According to HSE06+D3(BJ), KSbI₄ (space group C2/m) has a computed band gap E_g of 2.03 eV.
At the DFT (PBEsol) level, alpha-MoNiO₄ (space group C2/m) ((100) plane strained biaxially by +1.6%) shows a cell volume per atom of 12.1 Å^3/atom.
At the DFT (r2SCAN) level, In4BiTe3 (space group I4/mmm) shows a ΔE_f of -0.31 eV atom⁻¹.
At the TM level, Al₃Cu₆Eu₂Ba (space group C2/m) shows a computed band gap E_g of 0.00 eV.
According to PET-OMat-S (machine-learned potential), Al₄PAsSb₂ (space group I4̄2m) has an isotropic shear modulus μ (Hill approximation) of 32.22 GPa, a Hill Young's modulus E_H of 81.80 GPa, a c11 of 91.26 GPa, a c12 of 43.28 GPa, a c13 of 45.44 GPa and a c33 of 82.12 GPa.
According to r2SCAN+rVV10, FeRuHfGe (space group F4̄3m) has a cell volume per atom of 14.0 Å^3/atom.
At the DFT-LDA level, IrTiHf₂O₈ (space group C2/m) ((001) plane strained biaxially by -4.5%) shows a total magnetic moment per atom of 0.05 μB per atom.
According to PET-OMat-S (machine-learned potential), Ni₄PtFe₂ (space group Imm2) has a cell volume per atom of 11.9 Å^3/atom.
According to rVV10, MoZrSe₂Te₂ (space group P2/m) has a bulk elastic modulus of 36 GPa.
According to r2SCAN+D3(BJ), Nb₁₂TiTa₂ (space group I4/m) (ε = -2.25% along [001], all other strain components zero) has a N(E) within ~0.4 eV of E_F of 1.352 states/eV per atom.
According to PBE+U, TlPVO4 (space group C2/c) has a total magnetic moment per atom of 0.00 μB per atom.
According to MACE-MPA-0 (machine-learned potential), Y3Al3Ta2O14 (space group C2) has a bulk elastic modulus of 109 GPa.
At the PET-OMat-S (machine-learned potential) level, CoIr₅Ta₂ (space group Amm2) ((001) plane strained biaxially by -0.5%) shows a cell volume per atom of 14.6 Å^3/atom.
According to optB88-vdW, PdSi (space group Pm-3m) has a ΔE_f of -0.16 eV atom⁻¹. Experimentally, PdSi (Pnma) has a formation enthalpy of -57.8 kJ/mol.
At the EAM (force field) level, A15 AlMo₃ (space group Pm3̄n) ((111) plane strained biaxially by +2.25%) shows a strain energy of 17.30 meV per atom and a mean in-plane stress (negative in compression) of 7.456 GPa.
According to rVV10, SiSe₂ (space group P3̄m1) has a mass per unit volume of 4.616 g/cm³, a mean NN distance of 2.511 Å, a unit-cell parameter a of 3.549 Å, a length of lattice vector c of 6.135 Å and a shortest distance between silicon and a neighbouring atom of 2.511 Å. In the lab, SiSe2 (Ibam) shows a density of 3.65 g/cm³.
According to MACE-MPA-0 (machine-learned potential), Sn₂CuAuNi₈ (space group P3m1) (remark: without LO-TO splitting) has a maximum zone-center phonon frequency (no LO-TO splitting) of 212 cm⁻¹.
At the HSE06+D3 level, AsCl₃ (space group R3̄) (external pressure of 4 GPa) shows a computed minimum direct band gap of 4.560 eV.
At the SevenNet-0 (machine-learned potential) level, La₆GeBi₂ (space group Amm2) (remark: doubtful) shows a bulk elastic modulus of 46 GPa.
According to DFT-LDA, PuSi₃ (space group Pm3̄m) (remark: not the ground state) has an average v_F of 1.946 10⁵ m/s, a DOS spin polarization near E_F of 52.50 %, an isotropic shear modulus μ (Hill approximation) of 94.99 GPa, a Hill Young's modulus E_H of 224.1 GPa, a c11 of 234.8 GPa and a c12 of 57.36 GPa.
According to DFT (PBEsol), Hg₄BeSe₅ (space group I4̄) (remark: without LO-TO splitting) has a maximum zone-center phonon frequency (no LO-TO splitting) of 450 cm⁻¹.
At the DFT-LDA level, Bi₂MnSr₃O₉ (space group P3̄m1) shows a total magnetic moment per atom of 0.21 μB per atom.
At the DFT (r2SCAN) level, Nb2MoSe8 (space group C2/m) shows an average distance from the Se site to the atoms in its nearest-neighbour shell of 2.534 Å.
According to OFR2, AuZr₃ (space group P4/mmm) has a ΔE_f of -0.32 eV atom⁻¹.